Relaxed structures from a DFT study of Mo at the Σ3 (112)[1-10] symmetric tilt grain boundary in bcc W

They can include metastable forms and reference structures, such as a clean host or a free molecule. Learned potentials proposed many of the starting structures, and made any amorphous part.

A periodic cell (MoW119), relaxed in r2SCAN with the first 18 atoms held:
120
Lattice="8.9633 0 0 4.4816 8.2333 0 0 0 26.0521" pbc="T T T"
W 4.482 0.479 0
W 8.963 0.479 0
W 4.482 3.223 0
W 8.963 3.223 0
W 4.482 5.967 0
W 8.963 5.967 0
W 2.241 2.288 1.37
W 6.722 2.288 1.37
W 6.722 5.033 1.37
W 11.204 5.033 1.37
W 6.722 7.777 1.37
W 11.204 7.777 1.37
W 2.241 2.288 24.682
W 6.722 2.288 24.682
W 6.722 5.033 24.682
W 11.204 5.033 24.682
W 6.722 7.777 24.682
W 11.204 7.777 24.682
W 4.482 1.379 2.632
W 8.964 1.379 2.632
W 4.482 4.124 2.632
W 8.963 4.124 2.632
W 4.482 6.868 2.632
W 8.964 6.868 2.632
W 2.241 0.45 3.929
W 6.723 0.45 3.93
W 2.241 3.194 3.929
W 6.723 3.194 3.929
W 6.723 5.939 3.93
W 11.204 5.939 3.929
W 4.482 2.282 5.217
W 8.964 2.282 5.217
W 4.482 5.027 5.217
W 8.963 5.027 5.217
W 4.482 7.771 5.217
W 8.964 7.771 5.217
W 2.242 1.37 6.514
W 6.724 1.37 6.514
W 2.242 4.114 6.513
W 6.724 4.114 6.514
W 6.724 6.859 6.515
W 11.206 6.859 6.514
W 4.484 0.458 7.811
W 8.966 0.458 7.811
W 4.484 3.202 7.81
W 8.966 3.202 7.81
W 4.484 5.947 7.81
W 8.966 5.947 7.81
W 2.243 2.29 9.096
W 6.725 2.289 9.098
W 6.725 5.035 9.098
W 11.207 5.034 9.097
W 6.725 7.78 9.101
W 11.207 7.779 9.098
W 4.483 1.36 10.396
W 8.967 1.36 10.396
W 4.484 4.104 10.394
W 8.966 4.104 10.394
W 4.484 6.849 10.394
W 8.966 6.849 10.394
Mo 2.244 0.454 11.654
W 6.726 0.451 11.655
W 2.244 3.194 11.656
W 6.726 3.197 11.657
W 6.726 5.939 11.656
W 11.207 5.938 11.657
W 4.486 2.266 13.024
W 8.964 2.267 13.024
W 4.485 5.011 13.025
W 8.965 5.01 13.025
W 4.484 7.754 13.026
W 8.966 7.754 13.025
W 2.243 0.459 14.389
W 6.725 0.459 14.394
W 2.243 3.202 14.393
W 6.725 3.204 14.395
W 11.206 5.947 14.395
W 6.725 5.95 14.392
W 4.483 1.366 15.656
W 8.966 1.366 15.656
W 4.484 4.111 15.657
W 8.965 4.111 15.657
W 4.484 6.856 15.655
W 8.966 6.856 15.655
W 2.243 2.295 16.953
W 6.725 2.295 16.954
W 6.725 5.04 16.954
W 11.206 5.04 16.954
W 6.725 7.784 16.952
W 11.206 7.784 16.954
W 4.484 0.461 18.241
W 8.966 0.461 18.241
W 4.484 3.206 18.242
W 8.966 3.206 18.242
W 4.484 5.95 18.241
W 8.965 5.95 18.242
W 2.242 1.374 19.538
W 6.723 1.373 19.538
W 2.242 4.118 19.538
W 6.723 4.118 19.538
W 6.723 6.862 19.538
W 11.205 6.862 19.538
W 4.481 2.285 20.834
W 8.963 2.285 20.834
W 4.481 5.03 20.834
W 8.963 5.03 20.834
W 4.481 7.774 20.834
W 8.963 7.774 20.834
W 2.24 0.452 22.122
W 6.722 0.452 22.122
W 2.24 3.196 22.122
W 6.722 3.196 22.122
W 6.722 5.941 22.122
W 11.204 5.941 22.122
W 4.481 1.381 23.419
W 8.963 1.381 23.419
W 4.481 4.125 23.419
W 8.963 4.125 23.42
W 4.481 6.87 23.419
W 8.963 6.869 23.419

A periodic cell (MoW119), relaxed in r2SCAN with the first 18 atoms held:
120
Lattice="8.9633 0 0 4.4816 8.2333 0 0 0 26.0521" pbc="T T T"
W 4.482 0.479 0
W 8.963 0.479 0
W 4.482 3.223 0
W 8.963 3.223 0
W 4.482 5.967 0
W 8.963 5.967 0
W 2.241 2.288 1.37
W 6.722 2.288 1.37
W 6.722 5.033 1.37
W 11.204 5.033 1.37
W 6.722 7.777 1.37
W 11.204 7.777 1.37
W 2.241 2.288 24.682
W 6.722 2.288 24.682
W 6.722 5.033 24.682
W 11.204 5.033 24.682
W 6.722 7.777 24.682
W 11.204 7.777 24.682
W 4.482 1.379 2.632
W 8.964 1.38 2.632
W 4.482 4.124 2.632
W 8.964 4.124 2.632
W 4.482 6.869 2.633
W 8.964 6.869 2.632
W 2.241 0.451 3.929
W 6.723 0.451 3.929
W 2.241 3.195 3.929
W 6.723 3.195 3.929
W 6.723 5.939 3.929
W 11.205 5.939 3.929
W 4.482 2.283 5.217
W 8.964 2.283 5.217
W 4.482 5.028 5.217
W 8.964 5.028 5.216
W 4.482 7.773 5.218
W 8.964 7.772 5.217
W 2.241 1.371 6.514
W 6.725 1.371 6.514
W 2.242 4.115 6.513
W 6.724 4.115 6.513
W 6.724 6.86 6.513
W 11.206 6.86 6.513
W 4.484 0.46 7.809
W 8.966 0.46 7.811
W 4.484 3.203 7.81
W 8.966 3.204 7.809
W 4.484 5.949 7.81
W 8.966 5.948 7.809
W 2.242 2.292 9.098
W 6.726 2.291 9.098
W 6.726 5.036 9.097
W 11.206 5.036 9.097
W 6.725 7.78 9.096
W 11.206 7.78 9.096
W 4.484 1.363 10.393
Mo 8.966 1.364 10.393
W 4.484 4.109 10.394
W 8.966 4.105 10.394
W 4.484 6.853 10.393
W 8.966 6.852 10.394
W 2.241 0.456 11.655
W 6.729 0.456 11.655
W 2.245 3.199 11.656
W 6.725 3.199 11.656
W 6.725 5.944 11.655
W 11.208 5.944 11.655
W 4.484 2.265 13.024
W 8.966 2.265 13.024
W 4.484 5.01 13.025
W 8.966 5.009 13.024
W 4.484 7.754 13.026
W 8.966 7.754 13.024
W 2.244 0.455 14.393
W 6.724 0.455 14.393
W 2.242 3.2 14.394
W 6.726 3.2 14.394
W 6.725 5.945 14.394
W 11.206 5.945 14.394
W 4.484 1.364 15.657
W 8.965 1.363 15.655
W 4.484 4.108 15.656
W 8.965 4.108 15.657
W 4.484 6.852 15.658
W 8.966 6.852 15.657
W 2.243 2.293 16.954
W 6.725 2.293 16.954
W 6.725 5.037 16.954
W 11.206 5.037 16.954
W 6.725 7.782 16.954
W 11.206 7.782 16.954
W 4.484 0.46 18.241
W 8.966 0.46 18.241
W 4.484 3.204 18.241
W 8.965 3.204 18.241
W 4.484 5.948 18.241
W 8.966 5.949 18.242
W 2.242 1.372 19.538
W 6.723 1.372 19.538
W 2.242 4.116 19.538
W 6.723 4.116 19.538
W 6.723 6.861 19.538
W 11.205 6.861 19.538
W 4.481 2.284 20.834
W 8.963 2.284 20.834
W 4.481 5.029 20.834
W 8.963 5.029 20.834
W 4.481 7.773 20.834
W 8.963 7.773 20.834
W 2.24 0.451 22.122
W 6.722 0.451 22.122
W 2.24 3.195 22.122
W 6.722 3.195 22.122
W 6.722 5.94 22.122
W 11.204 5.94 22.122
W 4.481 1.38 23.419
W 8.963 1.38 23.42
W 4.481 4.125 23.419
W 8.963 4.125 23.42
W 4.481 6.869 23.419
W 8.963 6.869 23.42

A periodic cell (MoW119), relaxed in r2SCAN with the first 18 atoms held:
120
Lattice="8.9633 0 0 4.4816 8.2333 0 0 0 26.0521" pbc="T T T"
W 4.482 0.479 0
W 8.963 0.479 0
W 4.482 3.223 0
W 8.963 3.223 0
W 4.482 5.967 0
W 8.963 5.967 0
W 2.241 2.288 1.37
W 6.722 2.288 1.37
W 6.722 5.033 1.37
W 11.204 5.033 1.37
W 6.722 7.777 1.37
W 11.204 7.777 1.37
W 2.241 2.288 24.682
W 6.722 2.288 24.682
W 6.722 5.033 24.682
W 11.204 5.033 24.682
W 6.722 7.777 24.682
W 11.204 7.777 24.682
W 4.482 1.379 2.632
W 8.964 1.379 2.632
W 4.482 4.124 2.632
W 8.964 4.124 2.632
W 4.482 6.868 2.632
W 8.964 6.868 2.632
W 2.241 0.45 3.929
W 6.723 0.45 3.929
W 2.241 3.194 3.929
W 6.723 3.194 3.929
W 6.723 5.939 3.929
W 11.205 5.939 3.929
W 4.482 2.283 5.217
W 8.964 2.282 5.217
W 4.482 5.027 5.217
W 8.964 5.027 5.217
W 4.482 7.771 5.217
W 8.964 7.771 5.217
W 2.242 1.371 6.513
W 6.724 1.371 6.514
W 2.243 4.115 6.513
W 6.724 4.115 6.513
W 6.724 6.859 6.513
W 11.206 6.859 6.513
W 4.484 0.458 7.809
W 8.966 0.458 7.81
W 4.484 3.202 7.81
W 8.966 3.203 7.81
W 4.484 5.947 7.81
W 8.966 5.947 7.809
W 2.243 2.29 9.098
W 6.726 2.29 9.098
W 6.725 5.035 9.097
W 11.207 5.035 9.097
W 6.725 7.779 9.097
W 11.207 7.779 9.097
W 4.484 1.361 10.394
W 8.966 1.362 10.396
W 4.484 4.105 10.394
W 8.966 4.106 10.393
W 8.966 6.85 10.393
W 4.484 6.851 10.395
W 2.245 0.451 11.656
W 6.725 0.451 11.656
W 2.243 3.196 11.657
W 6.726 3.196 11.657
W 6.726 5.94 11.656
W 11.207 5.94 11.656
W 4.484 2.265 13.025
Mo 8.966 2.265 13.025
W 4.484 5.013 13.025
W 8.966 5.009 13.025
W 4.484 7.757 13.025
W 8.966 7.752 13.025
W 2.244 0.457 14.395
W 6.724 0.457 14.395
W 2.243 3.202 14.394
W 6.726 3.202 14.394
W 6.725 5.946 14.395
W 11.206 5.946 14.395
W 4.484 1.365 15.658
W 8.966 1.366 15.656
W 4.484 4.109 15.657
W 8.966 4.11 15.658
W 4.484 6.855 15.656
W 8.966 6.854 15.658
W 2.243 2.294 16.953
W 6.726 2.294 16.953
W 6.725 5.038 16.954
W 11.207 5.038 16.954
W 6.725 7.783 16.955
W 11.207 7.783 16.955
W 4.484 0.461 18.242
W 8.966 0.461 18.241
W 4.484 3.205 18.242
W 8.966 3.205 18.241
W 4.484 5.95 18.242
W 8.966 5.95 18.243
W 2.242 1.373 19.538
W 6.724 1.373 19.538
W 2.242 4.117 19.538
W 6.724 4.117 19.538
W 6.723 6.862 19.538
W 11.205 6.862 19.538
W 4.481 2.285 20.835
W 8.963 2.285 20.835
W 4.481 5.029 20.835
W 8.963 5.029 20.835
W 4.481 7.774 20.834
W 8.963 7.774 20.835
W 2.24 0.451 22.122
W 6.722 0.452 22.122
W 2.24 3.196 22.122
W 6.722 3.196 22.122
W 6.722 5.94 22.122
W 11.204 5.941 22.122
W 4.481 1.38 23.42
W 8.963 1.381 23.42
W 4.481 4.125 23.419
W 8.963 4.125 23.42
W 4.481 6.869 23.419
W 8.963 6.869 23.42

A slab (MoW119), relaxed in r2SCAN with the first 18 atoms held:
120
Lattice="8.9633 0 0 4.4816 8.2333 0 0 0 37.33" pbc="T T F"
W 2.239 2.252 17.942
W 6.721 2.252 17.942
W 6.721 4.997 17.942
W 11.203 4.997 17.942
W 6.721 7.741 17.942
W 11.203 7.741 17.942
W 4.48 0.487 19.323
W 8.961 0.487 19.323
W 4.48 3.231 19.323
W 8.962 3.231 19.323
W 4.48 5.976 19.323
W 8.962 5.976 19.323
W 2.239 2.33 20.679
W 6.721 2.33 20.679
W 6.721 5.074 20.679
W 11.203 5.074 20.679
W 6.721 7.819 20.679
W 11.203 7.819 20.679
W 4.488 2.19 6.503
W 8.97 2.19 6.503
W 4.488 4.934 6.503
W 8.97 4.934 6.503
W 4.488 7.678 6.503
W 8.97 7.678 6.503
W 2.246 0.422 7.6
W 6.728 0.422 7.6
W 2.246 3.166 7.6
W 6.728 3.166 7.6
W 6.728 5.911 7.6
W 11.21 5.911 7.6
W 4.486 1.378 8.911
W 8.968 1.378 8.912
W 4.486 4.123 8.912
W 8.968 4.123 8.911
W 4.486 6.867 8.911
W 8.968 6.867 8.912
W 2.244 2.277 10.195
W 6.725 2.277 10.195
W 6.725 5.022 10.195
W 11.207 5.022 10.195
W 6.725 7.766 10.195
W 11.207 7.766 10.195
W 4.484 0.436 11.52
W 8.966 0.436 11.52
W 4.484 3.181 11.52
W 8.966 3.181 11.52
W 4.484 5.925 11.52
W 8.966 5.925 11.52
W 2.242 1.342 12.796
W 6.724 1.342 12.796
W 2.242 4.086 12.796
W 6.724 4.086 12.796
W 6.724 6.831 12.796
W 11.205 6.831 12.796
W 4.482 2.266 14.095
W 8.964 2.266 14.095
W 4.482 5.01 14.095
W 8.964 5.01 14.095
W 4.482 7.755 14.095
W 8.963 7.755 14.095
W 2.241 0.426 15.375
W 6.722 0.426 15.375
W 2.241 3.171 15.375
W 6.722 3.171 15.375
W 6.722 5.915 15.375
W 11.204 5.915 15.375
W 4.481 1.354 16.684
W 8.963 1.354 16.684
W 4.481 4.099 16.684
W 8.963 4.099 16.684
W 4.481 6.843 16.684
W 8.963 6.843 16.684
W 4.481 1.415 21.954
W 8.962 1.415 21.955
W 4.481 4.16 21.954
W 8.963 4.16 21.955
W 4.481 6.904 21.955
W 8.963 6.904 21.954
W 2.24 0.494 23.25
W 6.721 0.494 23.249
W 2.24 3.238 23.248
W 6.721 3.238 23.249
W 6.721 5.983 23.248
W 11.203 5.983 23.248
W 4.481 2.316 24.535
W 8.963 2.316 24.535
W 4.481 5.06 24.535
W 8.962 5.06 24.535
W 4.481 7.805 24.535
W 8.962 7.805 24.535
W 2.24 1.41 25.815
W 6.722 1.41 25.814
W 6.722 4.154 25.813
W 11.204 4.154 25.814
W 6.722 6.9 25.819
W 11.204 6.899 25.814
W 4.479 0.506 27.138
W 8.965 0.506 27.138
W 4.481 3.25 27.137
W 8.964 3.25 27.137
W 4.482 5.995 27.137
W 8.963 5.995 27.137
W 2.241 2.348 28.423
W 6.723 2.348 28.422
W 6.723 5.095 28.421
W 11.205 5.093 28.419
W 6.723 7.841 28.434
W 11.205 7.84 28.42
W 4.478 1.393 29.735
W 8.969 1.393 29.735
W 4.482 4.137 29.733
W 8.964 4.137 29.733
W 4.481 6.879 29.727
W 8.966 6.879 29.727
Mo 2.242 0.428 30.848
W 6.724 0.418 30.826
W 2.243 3.172 30.825
W 6.724 3.16 30.828
W 6.724 5.89 30.822
W 11.205 5.905 30.826

A slab (MoW119), relaxed in r2SCAN with the first 18 atoms held:
120
Lattice="8.9633 0 0 4.4816 8.2333 0 0 0 37.33" pbc="T T F"
W 2.239 2.252 17.942
W 6.721 2.252 17.942
W 6.721 4.997 17.942
W 11.203 4.997 17.942
W 6.721 7.741 17.942
W 11.203 7.741 17.942
W 4.48 0.487 19.323
W 8.961 0.487 19.323
W 4.48 3.231 19.323
W 8.962 3.231 19.323
W 4.48 5.976 19.323
W 8.962 5.976 19.323
W 2.239 2.33 20.679
W 6.721 2.33 20.679
W 6.721 5.074 20.679
W 11.203 5.074 20.679
W 6.721 7.819 20.679
W 11.203 7.819 20.679
W 4.48 2.196 6.503
W 8.978 2.196 6.503
W 4.49 4.936 6.505
W 8.967 4.935 6.505
W 4.485 7.68 6.511
W 8.973 7.68 6.511
W 2.246 0.419 7.601
Mo 6.727 0.417 7.598
W 2.246 3.166 7.604
W 6.727 3.16 7.599
W 6.727 5.91 7.601
W 11.209 5.907 7.602
W 4.485 1.379 8.91
W 8.968 1.379 8.91
W 4.487 4.122 8.913
W 8.966 4.122 8.913
W 4.485 6.867 8.914
W 8.968 6.867 8.915
W 2.243 2.276 10.196
W 6.725 2.276 10.195
W 6.725 5.021 10.197
W 11.206 5.022 10.197
W 6.725 7.765 10.197
W 11.206 7.767 10.194
W 4.484 0.436 11.519
W 8.965 0.436 11.519
W 4.484 3.18 11.521
W 8.965 3.18 11.521
W 4.483 5.925 11.521
W 8.966 5.925 11.521
W 2.242 1.341 12.796
W 6.723 1.341 12.795
W 2.242 4.086 12.796
W 6.723 4.085 12.796
W 6.723 6.83 12.796
W 11.205 6.831 12.796
W 4.482 2.265 14.095
W 8.963 2.265 14.095
W 4.481 5.01 14.096
W 8.963 5.01 14.096
W 4.482 7.755 14.095
W 8.963 7.755 14.095
W 2.24 0.426 15.376
W 6.722 0.426 15.376
W 2.24 3.171 15.376
W 6.722 3.171 15.376
W 6.722 5.915 15.375
W 11.204 5.915 15.375
W 4.481 1.354 16.684
W 8.962 1.354 16.684
W 4.481 4.099 16.684
W 8.963 4.099 16.684
W 4.481 6.843 16.684
W 8.963 6.843 16.684
W 4.481 1.415 21.955
W 8.962 1.415 21.955
W 4.481 4.16 21.955
W 8.963 4.16 21.955
W 4.481 6.904 21.955
W 8.963 6.904 21.954
W 2.24 0.494 23.249
W 6.721 0.494 23.249
W 2.24 3.239 23.249
W 6.721 3.239 23.249
W 6.721 5.983 23.249
W 11.203 5.983 23.249
W 4.481 2.316 24.535
W 8.962 2.316 24.535
W 4.481 5.06 24.535
W 8.962 5.06 24.535
W 4.481 7.805 24.535
W 8.962 7.805 24.535
W 2.24 1.41 25.815
W 6.722 1.41 25.815
W 6.722 4.154 25.815
W 11.204 4.154 25.815
W 6.722 6.899 25.814
W 11.204 6.899 25.814
W 4.482 0.506 27.137
W 8.963 0.506 27.137
W 4.482 3.25 27.137
W 8.963 3.25 27.137
W 4.482 5.995 27.137
W 8.963 5.995 27.137
W 2.241 2.35 28.423
W 6.723 2.35 28.423
W 6.723 5.094 28.423
W 11.205 5.094 28.423
W 6.723 7.839 28.423
W 11.205 7.839 28.423
W 4.483 1.394 29.734
W 8.964 1.394 29.734
W 4.483 4.138 29.734
W 8.964 4.138 29.734
W 4.483 6.883 29.734
W 8.964 6.883 29.734
W 2.242 0.415 30.83
W 6.724 0.415 30.83
W 2.242 3.16 30.83
W 6.724 3.16 30.83
W 6.724 5.904 30.83
W 11.206 5.904 30.83

A slab (MoW119), relaxed in r2SCAN with the first 18 atoms held:
120
Lattice="8.9633 0 0 4.4816 8.2333 0 0 0 37.33" pbc="T T F"
W 2.239 2.252 17.942
W 6.721 2.252 17.942
W 6.721 4.997 17.942
W 11.203 4.997 17.942
W 6.721 7.741 17.942
W 11.203 7.741 17.942
W 4.48 0.487 19.323
W 8.961 0.487 19.323
W 4.48 3.231 19.323
W 8.962 3.231 19.323
W 4.48 5.976 19.323
W 8.962 5.976 19.323
W 2.239 2.33 20.679
W 6.721 2.33 20.679
W 6.721 5.074 20.679
W 11.203 5.074 20.679
W 6.721 7.819 20.679
W 11.203 7.819 20.679
W 4.489 2.188 6.502
W 8.971 2.188 6.502
W 4.489 4.932 6.502
W 8.971 4.932 6.502
W 4.489 7.677 6.502
W 8.971 7.677 6.502
W 2.247 0.42 7.6
W 6.729 0.42 7.6
W 2.247 3.164 7.6
W 6.729 3.164 7.6
W 6.729 5.909 7.6
W 11.211 5.909 7.6
W 4.487 1.377 8.911
W 8.969 1.377 8.911
W 4.487 4.121 8.911
W 8.969 4.121 8.911
W 4.487 6.865 8.911
W 8.969 6.865 8.911
W 2.244 2.276 10.195
W 6.726 2.276 10.195
W 6.726 5.02 10.195
W 11.208 5.02 10.195
W 6.726 7.765 10.195
W 11.208 7.765 10.195
W 4.485 0.435 11.52
W 8.966 0.435 11.52
W 4.485 3.179 11.52
W 8.966 3.179 11.52
W 4.485 5.924 11.52
W 8.966 5.924 11.52
W 2.243 1.341 12.795
W 6.724 1.341 12.795
W 2.243 4.085 12.795
W 6.724 4.085 12.795
W 6.724 6.83 12.795
W 11.206 6.83 12.795
W 4.482 2.265 14.095
W 8.964 2.265 14.095
W 4.482 5.009 14.095
W 8.964 5.009 14.095
W 4.482 7.754 14.095
W 8.964 7.754 14.095
W 2.241 0.426 15.375
W 6.723 0.426 15.375
W 2.241 3.17 15.375
W 6.723 3.17 15.375
W 6.723 5.915 15.375
W 11.204 5.915 15.375
W 4.481 1.354 16.684
W 8.963 1.354 16.684
W 4.481 4.098 16.684
W 8.963 4.098 16.684
W 4.481 6.843 16.684
W 8.963 6.843 16.684
W 4.481 1.416 21.955
W 8.962 1.416 21.955
W 4.481 4.16 21.955
W 8.962 4.16 21.955
W 4.481 6.905 21.954
W 8.962 6.904 21.954
W 6.721 0.495 23.249
W 2.24 3.239 23.249
W 6.722 3.239 23.249
W 6.722 5.984 23.249
W 11.203 5.983 23.249
W 2.24 0.495 23.25
W 4.48 2.316 24.536
W 8.963 2.316 24.536
W 4.481 5.061 24.535
W 8.963 5.061 24.535
W 4.481 7.805 24.535
W 8.963 7.805 24.535
W 2.241 1.411 25.815
W 6.722 1.411 25.815
W 6.722 4.155 25.815
W 11.204 4.154 25.815
W 6.722 6.901 25.815
W 11.204 6.899 25.814
W 4.482 0.506 27.136
W 8.963 0.506 27.136
W 4.48 3.251 27.139
W 8.965 3.251 27.139
W 4.481 5.995 27.136
W 8.964 5.995 27.136
Mo 2.242 2.353 28.427
W 6.723 2.351 28.422
W 6.723 5.095 28.422
W 11.205 5.095 28.422
W 6.723 7.844 28.424
W 11.205 7.839 28.422
W 4.483 1.395 29.734
W 8.964 1.395 29.734
W 4.485 4.14 29.733
W 8.962 4.14 29.733
W 4.483 6.885 29.733
W 8.964 6.885 29.733
W 2.243 0.411 30.834
W 6.724 0.418 30.828
W 2.243 3.153 30.814
W 6.724 3.16 30.83
W 6.724 5.907 30.828
W 11.206 5.905 30.827
